Calculated properties

When Hf(NMe2)4 adsorbed on Si0.5Ge0.5(100)-(2×1), with one H on each dimer atom (molecular adsorption, coverage 0.82 nm⁻²) is calculated with r2SCAN+rVV10 (remark: one random arrangement of the alloy), the shortest nonbonded distance from adsorbate Hf to surface H is 3.17 Å and the largest change in Hf-N bond length on adsorption is 0.011 Å. We ran r2SCAN+rVV10 on Hf(OEt)4 adsorbed on Ru(0001), with a full layer of H in fcc hollows (molecular adsorption, coverage 0.63 nm⁻²) (remark: at best metastable, as a reacted form is lower in r2SCAN+rVV10) and found that its shortest nonbonded distance from adsorbate Hf to surface H is 2.96 Å and its largest change in Hf-O bond length on adsorption is 0.026 Å.